| Formula | System | Theory | Remark | Stable charge state q at E$_{F}$ = E$_{V}$ (amorphous HfO$_{2}$) [e] | Thermodynamically stable charge state for E$_{F}$ at the a-HfO$_{2}$ CBM [e] |
|---|---|---|---|---|---|
| an O vacancy near the interface of amorphous HfO2 on amorphous Al2O3 | 3.0 Å into the amorphous HfO2 from interface 2, at a site bonded to 2 Hf | HISS | one site in one model; shallow levels aren't counted; a lower structure may be missing | 2 | 0.00 |
| an O vacancy near the interface of amorphous HfO2 on amorphous SiO2 | 3.1 Å into the amorphous SiO2 from interface 1, at a site bonded to 2 Si | HSE06 | one site in one model; shallow levels aren't counted | 2 | -2 |